| Crystal | Space group | Functional | Cell volume per atom [Å^3/atom] |
|---|---|---|---|
| La2Bi4O6Te3 | C2/m | r²SCAN+D4 | 21 |